formula & space group & functional & result \\
\hline
Al$_{2}$CuIr & Cmme, #67 & r2SCAN & nearest neighbours (Al–Al) 2.54 Å; nearest neighbours (Cu–Al) 2.54 Å; nearest neighbours (Cu–Cu) 2.54 Å; nearest neighbours (Ir–Al) 2.56 Å \\
Ga$_{3}$Zn$_{2}$Ag$_{7}$ & P2/m, #10 & r2SCAN & nearest neighbours (Ag–Zn) 2.65 Å; nearest neighbours (Ag–Ag) 2.66 Å; nearest neighbours (Ag–Ga) 2.76 Å \\
Ga$_{6}$V$_{2}$Zr$_{3}$ & Pmmn, #59 & r2SCAN & nearest neighbours (V–Ga) 2.58 Å; nearest neighbours (Ga–Ga) 2.61 Å; nearest neighbours (Zr–Ga) 2.78 Å \\
CrS$_{2}$O$_{8}$ & C2/m, #12 & r2SCAN+U+rVV10 & nearest neighbours (S–O) 1.42 Å; nearest neighbours (Cr–O) 1.91 Å \\
ZnPdTi & P6$_{3}$/mmc, #194 & r2SCAN & nearest neighbours (Pd–Zn) 2.55 Å; nearest neighbours (Ti–Ti) 2.62 Å \\
K3Na3CoF8 & R-3m & r2SCAN+U & nearest neighbours (Co–F) 2.07 Å; nearest neighbours (Na–F) 2.32 Å; nearest neighbours (K–F) 2.59 Å \\
Li13P4N10Cl3 & Fm-3m & r2SCAN & nearest neighbours (P–N) 1.57 Å; nearest neighbours (Li–N) 2.06 Å; nearest neighbours (Li–Cl) 2.39 Å \\
IrNiNa$_{2}$O$_{4}$ & P2/m, #10 & r2SCAN+U & nearest neighbours (Ir–O) 2.01 Å; nearest neighbours (Ni–O) 2.08 Å; nearest neighbours (Na–O) 2.31 Å \\
MgAg3Zn2 & Cmmm & r2SCAN & nearest neighbours (Ag–Zn) 2.70 Å; nearest neighbours (Mg–Ag) 2.77 Å \\
GaRuMnV & F$\bar{4}$3m, #216 & r2SCAN & nearest neighbours (Mn–Ga) 2.58 Å; nearest neighbours (V–Mn) 2.58 Å; nearest neighbours (V–Ru) 2.58 Å \\
ZnRhLa$_{3}$ & Fmmm, #69 & r2SCAN & nearest neighbours (Zn–Zn) 2.46 Å; nearest neighbours (La–Rh) 3.04 Å \\
Al$_{5}$Zn$_{2}$Sr & Immm, #71 & r2SCAN & nearest neighbours (Zn–Al) 2.53 Å; nearest neighbours (Sr–Zn) 3.23 Å \\
CoMn$_{5}$Ti$_{6}$ & Immm, #71 & r2SCAN & nearest neighbours (Ti–Mn) 2.57 Å; nearest neighbours (Ti–Co) 2.59 Å \\
Ni$_{6}$Sc$_{2}$Si & P$\bar{3}$m1, #164 & r2SCAN & nearest neighbours (Ni–Si) 2.27 Å; nearest neighbours (Sc–Ni) 2.65 Å \\
CaRbSbS$_{4}$ & P2$_{1}$/m, #11 & r2SCAN+rVV10 & nearest neighbours (Sb–S) 2.32 Å; nearest neighbours (Ca–S) 2.86 Å; nearest neighbours (Rb–S) 3.23 Å \\
Al$_{2}$InBiS$_{6}$ & C2/c, #15 & r2SCAN & nearest neighbours (Al–S) 2.25 Å; nearest neighbours (In–S) 2.56 Å; nearest neighbours (Bi–S) 2.70 Å \\
MnVSe4 & C2/m & r2SCAN+rVV10 & nearest neighbours (Mn–Se) 2.47 Å; nearest neighbours (V–Se) 2.49 Å \\
Pd$_{3}$MnLa$_{2}$Ge$_{4}$ & P$\bar{4}$m2, #115 & r2SCAN & nearest neighbours (Pd–Ge) 2.52 Å; nearest neighbours (Mn–Ge) 2.59 Å; nearest neighbours (La–Ge) 3.31 Å \\
MnZnBi$_{2}$O$_{6}$ & R3, #146 & r2SCAN+U & nearest neighbours (Mn–O) 1.90 Å; nearest neighbours (Zn–O) 2.00 Å; nearest neighbours (Bi–O) 2.30 Å \\
TaZr$_{4}$Hf$_{3}$N$_{8}$ & R$\bar{3}$m, #166 & r2SCAN & nearest neighbours (Ta–N) 2.23 Å; nearest neighbours (Hf–N) 2.24 Å; nearest neighbours (Zr–N) 2.30 Å \\
AgErBaTe$_{3}$ & Cmcm, #63 & r2SCAN+rVV10 & nearest neighbours (Ag–Te) 2.78 Å; nearest neighbours (Er–Te) 3.07 Å; nearest neighbours (Ba–Te) 3.46 Å \\
Ag$_{2}$O$_{2}$F$_{3}$ & P$\bar{1}$, #2 & r2SCAN & nearest neighbours (O–O) 1.22 Å; nearest neighbours (Ag–F) 2.11 Å \\
Pt$_{9}$Ca$_{2}$Ba & R$\bar{3}$m, #166 & r2SCAN & nearest neighbours (Pt–Pt) 2.67 Å; nearest neighbours (Ca–Pt) 3.12 Å; nearest neighbours (Ba–Pt) 3.16 Å \\
ReCeRa$_{2}$O$_{6}$ & Fm$\bar{3}$m, #225 & r2SCAN+U & nearest neighbours (Re–O) 2.01 Å; nearest neighbours (Ce–O) 2.27 Å; nearest neighbours (Ra–O) 3.03 Å \\
Rb$_{4}$PoO & Cmcm, #63 & r2SCAN+rVV10 & nearest neighbours (Rb–O) 2.55 Å; nearest neighbours (Rb–Po) 3.75 Å \\
Np2Tc3Ge4 & P21/c & r2SCAN & nearest neighbours (Tc–Ge) 2.52 Å; nearest neighbours (Np–Tc) 2.96 Å \\
Sc4Ag2In5 & P2/m & r2SCAN & nearest neighbours (Ag–Ag) 2.73 Å; nearest neighbours (Ag–In) 2.83 Å; nearest neighbours (Sc–Ag) 2.97 Å; nearest neighbours (In–In) 3.01 Å \\
Hf6BAs2 & P-62m & r2SCAN & nearest neighbours (Hf–B) 2.49 Å; nearest neighbours (Hf–As) 2.80 Å \\
MnVO4 & Cm & r2SCAN+U & nearest neighbours (V–O) 1.67 Å; nearest neighbours (Mn–O) 1.87 Å \\
Pd$_{7}$CaTe$_{2}$ & I4/mmm, #139 & r2SCAN & nearest neighbours (Pd–Te) 2.64 Å; nearest neighbours (Ca–Pd) 2.91 Å; nearest neighbours (Pd–Pd) 2.91 Å \\
Ta3Fe8Pt & R3m & r2SCAN & nearest neighbours (Fe–Fe) 2.38 Å; nearest neighbours (Ta–Fe) 2.76 Å; nearest neighbours (Fe–Pt) 2.81 Å \\
Pt$_{2}$Ba$_{4}$I & R$\bar{3}$m, #166 & r2SCAN+rVV10 & nearest neighbours (Ba–Pt) 3.12 Å; nearest neighbours (Ba–I) 3.66 Å \\